Calculated properties

rev-vdW-DF2 gives CH₂CHC(O)CHCCC(ads) → CH₂CC(O)CHCCC(ads) + H(ads) on the Ir(211) surface (remark: not checked against measurements) an energy of reaction with all species adsorbed separately of 0.08 eV.

r2SCAN+rVV10 predicts that the etch step I2(g) → I (on its neighbour I) + I (on the site's own Ge), with the surface's Ge-I parted, which frees I2 (the first reaction of I2 near the Ge-Si back bond of (*Si)GeI3) on Si(111) covered by 1 ML H (one per top Si atom) (1.15 nm^2 surface supercell) (remark: this method missed its lab check on barriers; another bond may react more easily) has an E(TS) − E(adsorbed state) of 1.04 eV, an energy of the TS referenced to the separated reactants of 0.47 eV, a barrier height for the reverse reaction of 1.02 eV and an overall barrier (largest rise from any state to a later one) of 1.04 eV.

ωB97X-D3(BJ) predicts that gaseous GeH(CF3)⁺ (doublet, cation of: hydrido(trifluoromethyl)germanium) has a Hirshfeld charge q(Ge) of 0.80 e, a Hirshfeld charge q(H) of 0.04 e, a Hirshfeld charge of the trifluoromethyl group of 0.16 e, an integrated spin density on the Ge atom (Hirshfeld partitioning) of 0.65, an integrated spin density on the H atom (Hirshfeld partitioning) of 0.09 and a Hirshfeld-integrated spin density ρ_s on the trifluoromethyl group of 0.27.

r²SCAN gives the S(O)–Sn(Si) complex in quartz (silicon dioxide) in P3₂21 (charge 0, atom: S with 1 Si at 2.08 Å and 1 Sn at 2.31 Å, part of the defect) a S Bader charge q (ground state) of -1.05 e.

r2SCAN ΔSCF on HSE06 geometries predicts that an O atom (bonded to 2 Al at 1.70 Å with an angle of 136°; 3.6 Å into the amorphous Al2O3 from the interface) in a stack of Si(001) with an overlayer of Al₂O₃ (remark: atoms' shifts narrowly missed their lab check; one small model of the interface) has an O 1s CLS vs. mean BE inside a-Al₂O₃ of -1.57 eV.

optB88-vdW//rev-vdW-DF2 predicts that SiFI adsorbed on Ru/Si-terminated CsCl-type RuSi(110) (remark: the same calculation in rev-vdW-DF2 missed its lab check) has an energy of formation from HF(g), SiH₄(g), HI(g) and H₂(g) of -3.06 eV.

HSE06 (partly with r2SCAN force constants) + T-matrix and Boltzmann transport gives the As(O) defect in B4 zinc(II) oxide (q = -1, defect density 1×10²⁰ cm⁻³, without phonon-carrier scattering, orientational average) (remark: the same calculation in r2SCAN missed its lab check on dopants that give free carriers; the defect's scattering is probably a little low) a κ_L (300 K, boundary MFP 20 nm) of 8.73 W/(m K), a κ_L (300 K, boundary MFP 100 nm) of 14.9 W/(m K) and a κ_L (300 K, boundary MFP 1000 nm) of 21.9 W/(m K).

transition-state theory on HSE06-D3(BJ)//r2SCAN+rVV10 gives the reaction O-H* + Hf(NMe2)4 → O-Hf(NMe2)3* + HNMe2 (Hf(NMe2)4 = tetrakis(dimethylamido)hafnium) at a full inhibitor layer of aniline (bound by aniline + OH* → C6H6N* + H2O; 4.3 per nm²) on amorphous InGaZnO₄ with 6.9 OH/nm² (supercell area 1.16 nm², p_gas = 10 Pa) (remark: not checked against measurements; a higher saddle may lie on the way; its electronic state is in doubt; may be too low, as electrons probably enter the slab's coarsely sampled conduction band; one patch of a glass that a learned potential made; the slab has a lower form; with estimated vibrations) a log10 k_fwd (k_fwd in s⁻¹, adsorbed reactant) at 250 °C of -31.4.

ωB97M-V//ωB97X-D3(BJ) gives loss of NH₂ from gas-phase ZrF(NH₂)⁺ to form ZrF⁺ (remark: not checked against measurements) a dissociation energy at 0 K of 4.55 eV.

GGA-PBEsol gives tetragonal dimolybdenum nitride (r2SCAN lattice parameters and atomic positions) (remark: the lattice has imaginary phonons at 295 K in one or more functionals) a resistivity–mean free path product for transport along a, constant-λ approximation of 7.67 ×10⁻¹⁶ Ω m², a c-axis ρ₀λ figure of merit in the constant-mean-free-path approximation of 8.72 ×10⁻¹⁶ Ω m² and a ρ×λ figure of merit (constant mean free path, from the isotropic average of the conductivity tensor) of 7.99 ×10⁻¹⁶ Ω m².

transition-state theory with Eckart tunneling on ωB97M-V//ωB97X-D3(BJ) predicts that the gas-phase silylation Ni(CH2CHCH2)Cp + SiH4 → Ni(SiH3)Cp + CH3CHCH2 (remark: not checked against measurements; part of the path wasn't followed, so the barrier may be higher; needs a change of spin, so may be far slower) has a common logarithm of the limiting high-pressure second-order rate constant in cm³/(molecule·s) at 100 °C via the singlet pathway of -24.4, a common logarithm of the limiting high-pressure second-order rate constant in cm³/(molecule·s) at 200 °C via the singlet pathway of -22.0, a common logarithm of the limiting high-pressure second-order rate constant in cm³/(molecule·s) at 300 °C via the singlet pathway of -20.3 and a common logarithm of the limiting high-pressure second-order rate constant in cm³/(molecule·s) at 400 °C via the singlet pathway of -19.1.

transition-state theory on optB88-vdW//r2SCAN+rVV10 gives bis(ethylbenzene)molybdenum adsorbed on a full inhibitor layer of 3-hexyne (bound by hexyne → C6H9* + ½ H2; 3.4 per nm²) on W (110), bare (supercell area 1.48 nm², p_gas = 10 Pa) (remark: not checked against measurements; a structure isn't fully relaxed; with estimated vibrations) a log10 of the equilibrium fractional coverage by the intact molecule at 250 °C, ignoring reactions of -5.0.

r2SCAN+rVV10 predicts that the reaction Zr(CO)2* + 4 F* → Zr vacancy + ZrF4(CO)2(g) at a top Zr atom (originally bonded to 6 F) on (-111)-oriented β-ZrF₄ surface (1.80 nm^2 surface supercell) (remark: not checked against measurements; a state may be metastable) has a desorption energy of the etching product of 2.47 eV.

HISS gives interstitial H in amorphous Ga2O3 (180-atom sample no. 5, Fermi level at the conduction band minimum, against ½H2) (remark: a learned potential made the glass; the activation energy is too high, to judge by measurements) a combined formation (lowest) and long-range migration energy, E_f + E_b, in the +1 charge state of 1.70 eV.

rev-vdW-DF2 predicts that cyclo[C(CHC)CHCCHCHCH]_ad + O_ad → cyclo[C(CHC)CCCHCHCH]_ad + OH_ad on the (10-11) surface of Ru (remark: not checked against measurements) has an energy of reaction with all species adsorbed separately of 0.41 eV.

r²SCAN predicts that polar orthorhombic (Pca21) Hf0.5Zr0.5O2 with Be on 9.38% of the cation sites and compensating vacancies on 4.69% of the O sites (stress-free, one quasi-random Zr15Hf14Be3O61 cell, single domain, axis 1 the long one and 3 along the polarization as counted from fluorite) (remark: not checked against measurements) has a piezoelectric charge coefficient (d33) of -0.8 pm/V, a piezoelectric charge coefficient (d31) of -2.7 pm/V, a piezoelectric charge coefficient (d32) of -2.0 pm/V, a piezoelectric charge coefficient (d15) of -0.9 pm/V, a piezoelectric charge coefficient (d24) of 5.8 pm/V and a thin-film piezoelectric coefficient d33,f along c, substrate-clamped of -2.35 pm/V.

HSE gives oxygen vacancy near the HfSiO₄/Si(001) interface (in amorphous HfSiO₄, 0.4 Å from interface 1 (HfSiO₄ on the top Si(001) surface), site bonded to 1 Hf and 1 Si) (remark: one site in one model; shallow levels aren't counted) a stable charge state throughout the Si band gap of 0.00 e.

CCSD(T)//ωB97X-D3(BJ) gives the gas-phase dissociative ionization e⁻ + GaH(OEt) → GaH + OEt⁺ (rearranged) + 2 e⁻ (remark: not checked against measurements) a 0 K thermochemical threshold energy of 8.67 eV.

transition-state theory on optB88-vdW//r2SCAN+rVV10 gives the reaction [C2H3O2]* + Hf(NMe2)4 → NMe2* + [C2H3O2]Hf(NMe2)3* (Hf(NMe2)4 = tetrakis(dimethylamido)hafnium) at a full inhibitor layer of acetic acid (bound by AcOH + OH* → C2H3O2* + H2O; 5.7 per nm²), less one molecule per cell, on wurtzite CoO(0001) with 5.7 bridging OH per nm² (a model of cobalt's native oxide) (1.40 nm² cell, gas at 10 Pa) (remark: not checked against measurements; from a constrained structure, not a true saddle; other bonds change too; the top may be a constrained point on the way into the layer; this method nearly closes the oxide's gap; with estimated vibrations) a log10 k_fwd (k_fwd in s⁻¹, adsorbed reactant) at 250 °C of -15.5.

harmonic transition-state theory on optB88-vdW//rev-vdW-DF2 gives the dissociation of adsorbed SiCl₃CH₃ into adsorbed CH₃ and SiCl₃ on the Si-terminated Mo₃Si(110) surface (remark: the same calculation in rev-vdW-DF2 missed its lab check on barriers; only an estimate, as no saddle converged; further bonds break past the saddle) a log10(k_1/s⁻¹), forward step, T = 200 °C of -1.6, a log10(k_1/s⁻¹), forward step, T = 300 °C of 0.9, a log10(k_1/s⁻¹), forward step, T = 400 °C of 2.6, a log10 of the reverse reaction rate per site in s⁻¹ at unit coverages and 300 °C of -5.1 and a log10 of the probability of reaction per surface impingement from the gas at 300 °C of -10.6.

rev-vdW-DF2 predicts that an ordered monolayer of the phosphonic acid C12H27O3P (R-PO(OH)2 → RPO3* + H2, R = dodecyl) on bare (100)-oriented copper surface (5.26 molecules per square nanometre, with 2 in the computational cell) (remark: not checked against measurements) has a per-molecule reaction energy ΔE_r (from the uncoated surface and gaseous reactant, ΔE_r < 0 favorable) of -1.26 eV, an area-normalized reaction energy with respect to the uncoated substrate and the vapor (negative values favorable) of -6.6 eV/nm² and a φ (uncoated substrate) of 4.81 eV.

optB88-vdW//rev-vdW-DF2 predicts that NH₃* on Si-terminated CoSi₂(111) (remark: the same calculation in rev-vdW-DF2 missed its lab check on binding energies) has a free energy of adsorption with harmonic vibrational contributions at 200 °C and 10 Pa of 0.31 eV, a free energy of adsorption with harmonic vibrational contributions at 300 °C and 10 Pa of 0.53 eV and a free energy of adsorption with harmonic vibrational contributions at 400 °C and 10 Pa of 0.75 eV.

B3LYP-D4/C-PCM with no outer waters predicts that aqueous [Bi(SO4)(H2O)6]⁺ (capped trigonal prismatic, singlet, ligand bound by 1 sulfuryl O; ligand, in any protonation state: sulfate) has an internuclear distance between the most positively charged H and the O bonded to it of 0.973 Å, a ZPE of 426.0 kJ mol⁻¹ and a CN_Bi of 7.

r²SCAN gives an O atom (neighbours Zn at 1.99 Å (which has 4 O), Zn at 2.00 Å (3 O), Zn at 2.01 Å (4 O), Zn at 2.15 Å (4 O); 2.68 Å from the defect) at an O vacancy (charge +1; the missing O was bonded to 4 Zn; nearest metals Zn at 1.8 Å, Zn at 2.1 Å, Zn at 2.3 Å, Zn at 2.6 Å and Zn at 3.6 Å) in amorphous indium-zinc oxide (1:5 In:Zn) (remark: a learned potential made the glass; it may ionize in a larger cell; this form is never the stable one in HSE06) an atomic s spin population ρ_s in the PAW sphere of 0.005 electrons and a l = 1 projected spin population in the atom's PAW augmentation sphere of 0.037 electrons.

RPBE-D3//r2SCAN+rVV10 predicts that Br₂ on a β-Si₃N₄(0001) substrate with NH₂ and NH areal densities of 6.0 and 6.0 nm⁻², respectively (adsorbed without dissociation, 0.67/nm²) (remark: not checked against measurements) has an adsorption energy (negative if bound) of -0.88 eV.

r²SCAN gives (Ca, Si)-codoped w-AlN with Ca on 4.17% and Si on 4.17% of cation sites (relaxed lattice parameters and positions (zero stress), one Al₄₄Ca₂Si₂N₄₈ SQS, no configurational averaging) (remark: the same calculation in r2SCAN+rVV10 missed its lab check) a thickness coupling coefficient kt² of 6.4 %.

ωB97M-V without VV10//ωB97X-D3(BJ) gives gaseous RuOF2 (name: difluorooxoruthenium) (remark: not checked against measurements) an isotropic static electronic polarizability of 5.57 Å³.

rev-vdW-DF2 gives the formation of AlH₂* and Me-amd* from AlH₂(Me-amd)* on the CoAl(110) surface terminated by aluminum and cobalt (Me-amd: N,N'-dimethylacetamidinate) (remark: this method missed its lab check; the path may rise further; a much lower path may exist; only an estimate, as no saddle converged) an energy barrier for the surface reaction from the adsorbed initial state of 1.27 eV and a transition-state energy referenced to the vapor-phase reactant of -2.44 eV.

r²SCAN gives a-In-Ga-Zn-O (In:Ga:Zn = 2:2:1) containing an F_i defect (site of a threefold-coordinated fluoride anion at charge -1, F bound to In at 2.20 and 2.28 Å and Zn at 2.29 Å, E_F at the bottom of the conduction band, ½F₂ reference) (remark: a learned potential made the glass; not checked against measurements; one site in one model) a formation energy of the defect in the -1 charge state of -2.98 eV.

rev-vdW-DF2 gives the reaction P2* → 2 P* on Si-terminated NbSi₂(10-12) (remark: not checked against measurements; the surface itself rearranges) an energy of reaction with all species adsorbed separately of -0.13 eV.

transition-state theory on r2SCAN+rVV10 gives the reaction SiMe2(NMe2)2 → SiC6H18N2(H)* (in which the surface's O-H bond parts, with what it took from the surface in brackets; SiMe2(NMe2)2 = bis(dimethylamino)dimethylsilane) on H/O/TiN(111) with a full O layer on the next-layer N sites and an H:O ratio of 1:3, H sitting on O (supercell area 0.93 nm², p_gas = 10 Pa) (remark: this method missed its lab check on sticking probabilities; no saddle was found; the product can fall back, so it assumes a further step that takes 1 s) a common logarithm of the net per-site reaction rate in s⁻¹ at 150 °C, competition from other reactions ignored of -0.9, a common logarithm of the net per-site reaction rate in s⁻¹ at 250 °C, competition from other reactions ignored of -3.6, a common logarithm of the net per-site reaction rate in s⁻¹ at 350 °C, competition from other reactions ignored of -5.3 and a common logarithm of the net per-site reaction rate in s⁻¹ at 450 °C, competition from other reactions ignored of -6.6.

r2SCAN+rVV10 predicts that a CuInP2S6-type monolayer of CuInP2S6 (at +4% biaxial strain, in a form with no polar shift, on the polar form's lattice) (remark: not checked against measurements) has an energy difference from the polar phase of 380.16 meV per 10-atom cell.